{"formula": "IrF(a) → Ir(a) + F(a) dissociation step on the Ir(100) facet", "xc": "optB88-vdW//rev-vdW-DF2", "remark": "this method puts whole depositions too far uphill", "ΔE of reaction with adsorbates at infinite separation [eV]": 0.97}
{"formula": "fluorinated monoclinic HfO2(-111), with 18.3 F per nm²", "case": "ligand transfer F* + SnCl4 → Cl* + SnFCl3, which hands Cl to a top Hf atom (originally bonded to 5 F and 3 O), 1.31 nm² cell", "xc": "r2SCAN+rVV10", "remark": "not checked against measurements; the starting site has a lower form; the surface is metastable, as it has a lower form", "energy of the most stable bound configuration located relative to reactants at infinite separation [eV]": -0.76, "reaction energy from the most strongly bound state found to the separated products [eV]": 1.51}
{"formula": "the gas-phase abstraction MoHCp(CO)3 + CH3 → MoCp(CO)3 + CH4", "xc": "transition-state theory with Eckart tunneling on PBE0-D3(BJ)//ωB97X-D3(BJ)", "remark": "not checked against measurements; overstated, as the saddle lies below the reactants", "base-10 logarithm of the limiting high-pressure rate constant k∞ in cm³ molecule⁻¹ s⁻¹ at 100 °C": -11.8, "base-10 logarithm of the limiting high-pressure rate constant k∞ in cm³ molecule⁻¹ s⁻¹ at 200 °C": -11.9, "base-10 logarithm of the limiting high-pressure rate constant k∞ in cm³ molecule⁻¹ s⁻¹ at 300 °C": -12.0, "base-10 logarithm of the limiting high-pressure rate constant k∞ in cm³ molecule⁻¹ s⁻¹ at 400 °C": -12.0}
{"formula": "reaction of TaBr5 with Si2Cl6 to form Ta(SiCl3)Br4 and SiBrCl3 in the gas phase", "xc": "transition-state theory with Eckart tunneling on PBE0-D3(BJ)//ωB97X-D3(BJ)", "remark": "not checked against measurements", "base-10 logarithm of the limiting high-pressure rate constant k∞ in cm³ molecule⁻¹ s⁻¹ at 100 °C": -40.2, "base-10 logarithm of the limiting high-pressure rate constant k∞ in cm³ molecule⁻¹ s⁻¹ at 200 °C": -35.1, "base-10 logarithm of the limiting high-pressure rate constant k∞ in cm³ molecule⁻¹ s⁻¹ at 300 °C": -31.8, "base-10 logarithm of the limiting high-pressure rate constant k∞ in cm³ molecule⁻¹ s⁻¹ at 400 °C": -29.4}
{"formula": "TiN(100) (clean surface)", "case": "C atom (in C4H10N; bonded to 2 H, N and C; one of 2 alike) of the adsorbed product of the step Ta(NtBu)(NEt2)3 → Ta(NtBu)(NEt2)2* + NEt2*, coverage 0.86 per nm²", "xc": "RPBE ΔSCF on r2SCAN+rVV10 geometries", "remark": "not checked against measurements; the product may have lower forms; the hole is probably overscreened in this small cell", "core-level C 1s binding-energy shift (relative to C bonded to 2 H, N and C in gaseous Ta(NtBu)(NEt2)3, a mean over 6 such atoms, after adding the adsorbate-free surface's work function) [eV]": -1.82}
{"formula": "the gas-phase protolysis TiCpCl3 + HCOOH → Ti(HCOO)Cl3 + CpH", "xc": "transition-state theory with Eckart tunneling on PBE0-D3(BJ)//ωB97X-D3(BJ)", "remark": "the same calculation in ωB97M-V missed its lab check on rates", "base-10 logarithm of the limiting high-pressure rate constant k∞ in cm³ molecule⁻¹ s⁻¹ at 100 °C": -31.6, "base-10 logarithm of the limiting high-pressure rate constant k∞ in cm³ molecule⁻¹ s⁻¹ at 200 °C": -28.3, "base-10 logarithm of the limiting high-pressure rate constant k∞ in cm³ molecule⁻¹ s⁻¹ at 300 °C": -26.1, "base-10 logarithm of the limiting high-pressure rate constant k∞ in cm³ molecule⁻¹ s⁻¹ at 400 °C": -24.5}
{"formula": "GaAs", "case": "pair made of an As-site vacancy and an O substitutional on As, net spin 1 μB at charge -1 and 0 μB at charge -2, in a metastable form at charge -1", "xc": "r2SCAN", "remark": "one charge is never the lowest (negative U); the same atoms are lower as another defect; this method missed its lab check", "(−/2−) level relative to the valence band maximum [eV]": 0.83, "(−/2−) level's depth below the conduction band minimum [eV]": 0.13}
{"formula": "amorphous ZrO2 film on amorphous Al2O3", "case": "O atom (bonded to 2 Al at 1.73 to 1.76 Å with an angle of 115°; 3.3 Å from the defect's centre; 4.7 Å into the amorphous Al2O3 from the other interface) at an O vacancy (charge 0; 5.2 Å into the amorphous Al2O3 from the interface) in a stack", "xc": "HSE06", "remark": "one small model of the interface", "IAO partial charge on O in the ground state [e]": -0.92}
{"formula": "Ge", "sg": "Fd-3m", "case": "ordered substitutional alloy with Sb occupying 1/16 of the Ge sites, neutral Ge15Sb cell of symmetry R3m, in tension along [111], other stresses relaxed", "xc": "r2SCAN", "lateral strain ε_lat parallel to [1-10] at 15% axial extension [%]": -2.0, "lateral strain ε_lat parallel to [1-10] at 17.5% axial extension [%]": -2.1, "lateral strain ε_lat parallel to [1-10] at 20% axial extension [%]": -2.1, "lateral strain ε_lat parallel to [1-10] at 22.5% axial extension [%]": -1.8}
{"formula": "the reactant complex of the gas-phase ligand exchange MoH(O)2Br + AlH3 → MoH2(O)2 + AlH2Br", "case": "singlet", "xc": "PW6B95-D3(BJ)//ωB97X-D3(BJ)", "remark": "not checked against measurements", "enthalpy relative to the separated reactants at 298 K [kJ/mol]": -104.1}
{"formula": "near-interface Ga_Al in an a-Al2O3/a-In3GaZn2O8 stack", "case": "1.2 Å into the amorphous Al2O3 from interface 2, at a site bonded to 4 O", "xc": "r2SCAN", "remark": "one site in one model; shallow levels aren't counted", "only stable charge state within the gap of amorphous In3GaZn2O8 [e]": 0.00}
{"formula": "β-Si3N4(0001) with 6.0 NH2 and 6.0 NH per nm²", "case": "reaction N-AlMe(NH2)* + NH3 → N-Al(NH2)2* + CH4 (co-reactant's ligand exchange; following N-H* + AlMe3 → N-AlMe2* + CH4 and then N-AlMe2* + NH3 → N-AlMe(NH2)* + CH4; the grafted Al is bonded to one N and two NH2 of the surface), 1.50 nm² cell", "xc": "HSE06-D3(BJ)//r2SCAN+rVV10 with a ωB97M-V cluster correction", "remark": "r2SCAN+rVV10 missed its lab check on barriers", "Ea (from the adsorbed state) [eV]": 1.81, "E(TS) − E(separated reactants) [eV]": 1.38, "reverse barrier from an intermediate [eV]": 2.43}
{"formula": "Ga–N bond cleavage in GaCl2(H2O)-NH2 (a cluster model of GaN) by H3PO4 in aqueous solution", "case": "3 further explicit waters, etchant at 1 mol/L, a path on which the metal first binds the new group", "xc": "ωB97M-V/SMD//B3LYP-D4", "remark": "this method missed its lab check; includes the metal's uptake of water; the metal may hold too few waters", "reactant complex (RC) electronic energy relative to infinitely separated reactants [kJ/mol]": -72.4, "ΔE(TS2, Ga–N cleavage) relative to separated reactants [kJ/mol]": -13.5}
{"formula": "α-cristobalite SiO2(101) slab bearing 4.9 single silanols (≡Si-OH) per square nanometer of surface", "case": "band of the Si-O stretch of OH bonded to Si (mixed with the bend of OH bonded to Si; motion of the slab's own bonds; 6 modes per cell) at the reacting site before the step O-H* + SiMe3(OEt) → O-SiMe2(OEt)* + CH4, 1.6 nm² cell", "xc": "r2SCAN+rVV10", "remark": "not checked against measurements", "infrared intensity I⊥ (per cell, field perpendicular to the surface plane) [km/mol]": 480}
{"formula": "initially bare Al(111), then modified (added H: 4.8 per nm²)", "case": "recoil ejection of AlH from the surface, kick along the outward normal to the group AlH as a whole, which has 3 Al-Al and 2 Al-H bonds to the surface and whose Al lies 1.49 Å below the highest atom, 0.83 nm² cell at 0 K", "xc": "r2SCAN+rVV10 on r2SCAN geometries", "remark": "the same calculation in r2SCAN missed its lab check on differences between elements' cohesive energies", "neutral AlH removal energy at frozen geometry [eV]": 3.97}
{"formula": "Cl_i point defect near the interface of a-HfO2 on a-InGaZn4O7", "case": "3.2 Å into the amorphous InGaZn4O7 from interface 2, bonded to 3 Hf + 1 In + 1 Zn at charge +3, bonded to 2 Zn at charge -1", "xc": "HSE06", "remark": "one site in one model; the glass itself may hold the carrier; includes a wider rearrangement of the stack; involves a charge at which the stack's own anions bond to each other; not converged with the cell's size; its depth differs with its charge; this method missed its lab check; includes rebonding", "vertical trap level ET − EV(a-InGaZn4O7) for charge +2 → +1 [eV]": 2.83, "ionic relaxation energy in charge state +1 after a vertical transition from charge state +2 [eV]": 1.99, "mass-weighted atomic displacement on charge capture or emission, ΔQ (+2/+1) [amu^½ Å]": 33.1}
{"formula": "wurtzite GaN with Cr on 8.33% of the cation sites", "case": "stress-free, one quasi-random Ga44Cr4N48 cell, uniform polarization reversal through the layered hexagonal structure", "xc": "HSE06 on r2SCAN+rVV10 geometries", "calculated band gap Eg (at the transition state) [eV]": 2.48}
{"formula": "ZnO", "case": "pair made of a Li substitutional on Zn and an Ag substitutional on Zn, charge -1, spin 1/2, about Cs symmetry, nucleus: O with 3 Zn at 1.94 to 1.95 Å and 1 Ag at 2.31 Å, 2.31 Å from the atom with the most spin, mean of 2 alike", "xc": "HSE06", "remark": "the sign means little, as η is near 1", "¹⁷O NQCC [MHz]": 1.07, "ηQ": 0.94}
{"formula": "F-43m ZnTe containing 5.6×10²⁰ cm⁻³ of N_Te defects (3.12% of Te sites)", "case": "periodic array of neutral dopants, at the undoped r2SCAN+rVV10 lattice, site symmetry -43m", "xc": "r2SCAN", "remark": "not checked against measurements", "average bond length around N [angstrom]": 1.985, "magnitude of the N off-centring from the lattice site [angstrom]": 0.00, "mean nearest-neighbour distance at the substitution site in the pristine host [angstrom]": 2.633}
{"formula": "thermal ALD of CoSi2 on Co/Si-terminated CoSi2(110) from CoH(PF3)4, then SiH2I2", "case": "doses: 10 Pa for 2 s then 100 Pa for 10 s, with 5 s purges", "xc": "a mean-field microkinetic model on r2SCAN+rVV10//rev-vdW-DF2 (worse than guessing on published processes)", "remark": "this model missed its lab check; growth from the precursor alone may be false; some by-products' volatility is assumed; no growth of CoSi2; that may be false, as this functional puts deposition too far uphill", "net Co growth per cycle at 400 °C [atoms/nm²]": 0.00, "net Si growth per cycle at 400 °C [atoms/nm²]": 0.00}
{"formula": "the aqueous cleavage of the Si-O bond of Si(OH)3-OAs(OH)2 (a cluster model of arsenic-doped oxide) by H2F3⁻", "case": "3 further explicit waters, etchant at 1 mol/L, associative path", "xc": "LC-ωPBE-D3(BJ)/SMD//B3LYP-D4", "remark": "this method missed its lab check", "complexation free energy at 25 °C (reactant complex minus separated reactants) [kJ/mol]": 5.3, "G_rel of the Si–F bond-forming, H-transfer transition state TS1 (25 °C, zero at separated reactants) [kJ/mol]": 55.8, "free energy of intermediate 1 (adduct) at 25 °C with respect to the separated reactants [kJ/mol]": 35.7, "free energy of the hydrogen-transfer transition state TS2 with respect to the isolated reactants at 25 °C [kJ/mol]": 41.2, "Gibbs free energy change from the separated reactants to the second intermediate, an adduct, at 25 °C [kJ/mol]": 27.6, "product-complex free energy at 25 °C, referenced to the free reactants [kJ/mol]": 4.4}
{"formula": "rs-SrO (16-f.u. supercell, 4 Sr replaced with Be)", "case": "one quasi-random cell, stress-free, space group P1, pseudocubic axes a ≤ b ≤ c", "xc": "PBEsol", "remark": "not checked against measurements; includes local shifts around the defects", "mean polar off-centring of strontium along the a axis [angstrom]": 0.027, "site-averaged Sr polar displacement δb [angstrom]": 0.076, "mean Sr polar displacement along the c axis [angstrom]": 0.039, "P_ion (formal charges) [μC cm⁻²]": 14.9}
{"formula": "atomic S on the Si-terminated C49-TiSi2(021) surface", "case": "axes a < c < b, 1.2 S atoms/nm², most stable site", "xc": "RPBE on rescaled rev-vdW-DF2 geometries", "remark": "the same calculation in rev-vdW-DF2 missed its lab check on pure metals; the real surface would probably be partly covered by its own adatoms", "energy change on adsorbing one sulfur atom from gaseous H2S, leaving H2 in the gas phase (negative if energy is released) [eV]": -1.48}
{"formula": "bare W(110) facet", "case": "reaction Et* + H* → C2H6 (ligand's removal by adsorbed hydrogen; following C2H6 → Et* + H*), 1.13 nm² cell", "xc": "transition-state theory on RPBE//r2SCAN+rVV10", "remark": "not checked against measurements", "log10(k/s⁻¹) at 100 °C": -2.2, "log10(k/s⁻¹) at 200 °C": 1.4, "log10(k/s⁻¹) at 300 °C": 3.7, "log10(k/s⁻¹) at 400 °C": 5.4}
{"formula": "surface reaction SiClF_ads → SiF_ads + Cl_ads on tetragonal MoSi2(110) terminated by both Mo and Si atoms", "xc": "r2SCAN+rVV10//rev-vdW-DF2", "remark": "not checked against measurements", "ΔE of reaction with adsorbates at infinite separation [eV]": -0.13}
{"formula": "4H-SiC", "case": "pair made of a Ti substitutional on Si and a P substitutional on Si, 4H polytype, charge 0, C1 symmetry", "xc": "RPBE at r2SCAN's lattice", "⟨d(P–C)⟩ over 2 C neighbors of the defect P [angstrom]": 1.799}
{"formula": "amorphous In-Ga-Zn oxide (In:Ga:Zn = 5:1:3)", "case": "Zn atom (bonded to 4 O; 3.11 Å from the defect) at interstitial H (charge -1; as a hydroxyl; nearest metals Zn at 2.4 Å, Zn at 2.5 Å, In at 2.7 Å, In at 3.0 Å and Zn at 3.1 Å)", "xc": "r2SCAN", "remark": "not checked against measurements; a learned potential made the glass; it may ionize in a larger cell; metals trap two of the electrons, and in HSE06 such forms are almost never as stable as charge +1; without the cell's charged background, about 0.2 eV higher per unit of positive charge; with the core hole its sign may differ", "ΔEB(Zn 1s, initial state) with respect to the pristine-film Zn average [eV]": -0.34, "initial-state Zn 1s core-level binding energy shift relative to the same atom in the defect-free structure [eV]": 0.06}
{"formula": "InAlP2 (P-4m2) with Sn on 12.5% of the Al sites (1.4×10²¹ cm⁻³)", "case": "ordered alloy, periodic array of neutral dopants, at the undoped r2SCAN lattice, no spin-orbit coupling", "xc": "HSE06 on r2SCAN geometries", "remark": "not checked against measurements", "calculated host Eg without dopants [eV]": 2.266}
{"formula": "wurtzite GaN containing 33.3 at.% lutetium relative to total cations", "case": "(0001) film at +3% biaxial strain, one quasi-random Ga32Lu16N48 cell, uniform polarization reversal through the layered hexagonal structure", "xc": "HSE06 on r2SCAN+rVV10 geometries", "calculated band gap Eg (at the transition state) [eV]": 2.37}
{"formula": "reaction ScCp2Cl* → Sc(cyclo[CCHCHCHCH])CpCl* + H* on Al/Sc-terminated Al3Sc(111) precovered with 10.3 H per nm²", "case": "2.03 nm² cell", "xc": "rev-vdW-DF2", "remark": "this method missed its lab check on clean surfaces' barriers", "activation energy from the adsorbed reactant [eV]": 1.22, "ΔETS relative to the clean surface (gas-phase reference for both) [eV]": 0.88}
{"formula": "the aqueous oxidation of the Si-Ge bond of Si(OH)3-Ge(SiH3)3 (a cluster model of SiGe) by H2O2", "case": "3 further explicit waters, etchant at 1 mol/L, multistep oxidation", "xc": "PBE0-D3(BJ)/SMD//B3LYP-D4", "remark": "this method missed its lab check", "complexation free energy at 25 °C (reactant complex minus separated reactants) [kJ/mol]": 15.7, "ΔG(separated reactants → intermediate adduct) at 25 °C [kJ/mol]": 67.9, "ΔG(TS2) vs. separated reactants, Ge–O bond forming, Si–Ge and O–O bonds breaking, 2 H transfers, T = 25 °C [kJ/mol]": 68.7, "product-complex free energy at 25 °C, referenced to the free reactants [kJ/mol]": -418.7}
{"formula": "gaseous BH2(iPr)", "case": "name: isopropylborane", "xc": "binary-encounter-Bethe (BEB) theory on Hartree-Fock orbitals with an ωB97M-V threshold", "remark": "this method missed its lab check", "peak value of the total electron ionisation cross-section Q_ion [Å²]": 10.8}